1T-TaSe2 by rev-vdW-DF2 => near-Fermi-level density of states (DOS, window half-width ≈ 0.4 eV) 0.483 states/eV per atom, VRH shear modulus G 30.89 GPa, Hill Young's modulus EH 74.77 GPa, elastic constant C11 138.8 GPa, elastic constant C12 23.76 GPa, elastic constant C13 15.47 GPa
C1 N1 Nb1 Sc1 in P-6m2, superlattice with 2/2 periodicity by r²SCAN => near-Fermi-level density of states (DOS, window half-width ≈ 0.4 eV) 0.323 states/eV per atom
Sc4Os3Ru3Co2 in R-3m, 2 + 2 superlattice by BEEF-vdW => near-Fermi-level density of states (DOS, window half-width ≈ 0.4 eV) 0.983 states/eV per atom, spin polarisation near the Fermi level -20.75 %, highest spin magnetic moment among all atomic sites 0.881 Bohr magnetons
Ag1 Mg2 Y1 in F-43m by r2SCAN-L => near-Fermi-level density of states (DOS, window half-width ≈ 0.4 eV) 0.600 states/eV per atom